Simulation summary

formula & space group & system & method & remark & surface energy [J/m²] \\
\hline
Pd$_4$AuIn(010) slab & C2/m & 3.9 Å thin film & DFT-HSE06 & doubtful: it includes the strain energy of another functional's geometry & 1.40 \\
RbCl2 & I4/mmm & (100) surface, 11.2 Å film & DFT-r2SCAN & - & 0.30 \\
Cd$_2$HgTe$_3$(100) slab & Cmc2$_1$ & 13.8 Å thin film & DFT-PBEsol & - & 0.23 \\
HfNiGe(100) slab & Pnma & 12.9 Å thin film & r2SCAN+rVV10 & doubtful: it includes the strain energy of another functional's geometry & 2.69 \\